Simulation summary

Task: estimate the DFT (r2SCAN) result for Au(001)/GaAs(001) interface with Mg on the Ga site (2D concentration of 1.56×10¹⁴ atoms per cm²) (remark: an idealized interface; this method failed its lab check on Si and Ge).
Answer: electron barrier 0.75 eV and hole barrier 0.21 eV

Task: estimate the r2SCAN+rVV10 result for Ir2P(111) [Fm-3m] grown on CaWO4(101) [I41/a] (remark: this method failed a lab check: work of separation).
Answer: work of separation 0.77 J/m²

Q: What does r2SCAN+rVV10 give for corundum-type Al2O3(01−12) covered by Ir(001) (remark: this method failed a lab check: a work of adhesion's change between two substrates)?
A: The work of separation is 1.91 J/m², the work of adhesion (at most twice the metal's surface energy) is 1.91 J/m² and the contact angle is 118 degrees.

Task: estimate the r2SCAN+rVV10 with HSE06 band edges result for Ti6O(10-11) [P-31c] on a TlF(100) [Pbcm] substrate (remark: this method failed a lab check: a barrier's change between two metals on one substrate).
Answer: electron barrier 0.96 eV and hole barrier 2.53 eV